Computed values

[r2SCAN meta-GGA] trigonal Sn2CuLi (space group P-3m1): net moment = 0.00 μB/atom
[r2SCAN meta-GGA] cubic InNi2Lu (space group Fm-3m): net moment = 0.00 μB/atom